compound  case  theory  remark  EB(O 1s) (adsorbate-free surface E_vac = 0, calibrated to one experimental line) [eV]  oxygen 1s core-electron binding energy shift (ΔCEBE) from the same level in the substrate [eV]
(101) surface of α-cristobalite SiO2 with a single-silanol density of 4.9 nm⁻²  surface O atom (bonded to Si, and to Ge of the adsorbate; 0.1 Å below the adsorbate-free surface's top heavy atom) beside the adsorbed product of the step Ge-O-H* + Hf(NMe2)4 → Ge-O-Hf(NMe2)3* + HNMe2 (earlier: GeCl4 binds at O-H and loses Cl as HCl, then H2O replaces the grafted group's Cl with OH, releasing HCl (three times)), 0.61 nm⁻² coverage  PBEsol ΔSCF on r²SCAN+rVV10 geometries  its lab check passed, but had no case like this; the product may have lower forms  537.35  -0.59